Computed values

r2SCAN run on Zr7Co4As8 (F-43m) finished: compression modulus = 116 GPa
r2SCAN run on La4O4SeS2 (Amm2), (101) surface finished: specific surface energy = 0.72 J m⁻²
r2SCAN+rVV10 run on GaRh12Sb11Se12 (P3), (10-12) surface finished: specific surface energy = 1.39 J m⁻²
HSE06 run on RbAgCuVTe4 (Ama2) finished: calculated band-gap energy = 1.16 eV
r2SCAN run on Bi6IrO12 (R-3), (0001) surface (remark: perhaps lowered by a distortion) finished: specific surface energy = 0.40 J m⁻²
r2SCAN+rVV10, against HSE06's band edges run on NaLiSnTe2 (Pnma), interstitial H atom finished: EC − ED = 0.85 eV, energy of the defect's acceptor level (E_VBM = 0) = 0.73 eV, deepest defect level measured from the nearest band edge = 0.73 eV, E_f(H_i⁺, EF = E_VBM) = 1.04 eV
r2SCAN run on LaCoSi (P4/nmm) finished: rigidity modulus = 35 GPa, modulus of elasticity = 84 GPa
HSE06 run on Lu2HfSnS6 (R3) finished: calculated minimum direct energy gap = 2.30 eV